Simulation summary

| compound | symmetry | system | method | remark | result |
|---|---|---|---|---|---|
| monoclinic HfO2 | - | F–H defect pair (F_O–H_i), on O bonded to 3 Hf at 2.08 Å on average, magnetization 0 μB per cell at charge 0 and 1 μB per cell at charge -1 | DD-r2SCAN | one charge is never the lowest (negative U); such values missed their lab check | relaxation energy (charge 0, from the geometry of charge -1) 1.12 eV; Huang Rhys factor (charge 0, from the geometry of charge -1) 29; effective phonon energy (charge 0, along the 0/-1 configuration coordinate) 33 meV; effective phonon energy (charge -1, along the 0/-1 configuration coordinate) 30 meV |
| beta-Si3N4 | P6_3/m, No. 176 | H–O defect pair (H_i–O_i), total spin moment of 0 μB in the +1 charge state and 1 μB in the 0 charge state | HISS | a lower electronic state was found; one charge is never the lowest (negative U); such values missed their lab check | relaxation energy (charge +1, from the geometry of charge 0) 3.13 eV; Huang Rhys factor (charge +1, from the geometry of charge 0) 27; effective phonon energy (charge +1, along the +1/0 configuration coordinate) 113 meV; relaxation energy (charge 0, from the geometry of charge +1) 4.33 eV; Huang Rhys factor (charge 0, from the geometry of charge +1) 75; effective phonon energy (charge 0, along the +1/0 configuration coordinate) 56 meV |